{"compound": "Li2TaAsO6", "space_group": "No. 146", "system": "+2.4% isotropic strain within the (0001) plane", "method": "PW91", "remark": "doubtful: it includes the strain energy of another functional's geometry", "energy relative to the unstrained cell [meV/atom]": 7.773}
{"compound": "fluorite calcium fluoride", "system": "-3% isotropic strain within the (001) plane", "method": "r2SCAN", "remark": "doubtful: it includes the strain energy of another functional's geometry", "energy relative to the unstrained cell [meV/atom]": 16.62}
{"compound": "CdZn2Se3", "space_group": "No. 8", "system": "atomic ordering with Cm symmetry", "method": "PET-MAD-S 1.6 (machine-learned potential)", "volume [Å³/atom]": 25}
{"compound": "FeCoPt2", "space_group": "No. 65", "method": "PBEsol", "net magnetic moment [μB/atom]": 1.4}
{"compound": "zirconium trisulfide", "space_group": "No. 11", "system": "in the unit cell of ZrSe3", "method": "r2SCAN+rVV10", "computed smallest direct gap [eV]": 1.649, "experiment": "unstrained ZrS3 (ZrSe3 type, P21/m): smallest direct gap 2.57 eV (single crystal, E perpendicular to b, optical absorption)"}
{"compound": "ordered Ta0.4Nb0.6C", "space_group": "No. 71", "system": "-0.75% uniaxial deformation along [100]", "method": "revPBE", "density of states within about 0.2 eV of the Fermi level [states/eV per atom]": 0.342, "energy relative to the unstrained cell [meV/atom]": 0.969, "uniaxial stress, positive in tension [GPa]": -3.767}
{"compound": "galena (lead sulfide)", "system": "under +1.2% shear between [001] and [110]", "method": "optB86b-vdW", "energy relative to the unstrained cell [meV/atom]": 0.227, "shear stress [GPa]": 0.231}
{"compound": "antiperovskite lithium oxychloride", "method": "PBE0", "computed smallest direct gap [eV]": 7.244}
{"compound": "WMo2", "space_group": "No. 164", "method": "PBEsol", "volume [Å³/atom]": 16}
{"compound": "ordered ReSe1.25S0.75", "space_group": "No. 8", "method": "r2SCAN+D3(BJ)", "density of states within about 0.4 eV of the Fermi level [states/eV per atom]": 0.448}
{"compound": "ordered Mg0.5Hg0.5O", "space_group": "No. 31", "method": "SevenNet-0 (machine-learned potential)", "remark": "without LO-TO splitting", "highest zone-center phonon frequency [cm-1]": 518}
{"compound": "PtNiC", "space_group": "No. 43", "method": "PBE", "lattice constant a [Å]": 8.510, "lattice constant b [Å]": 10.32, "lattice constant c [Å]": 6.242}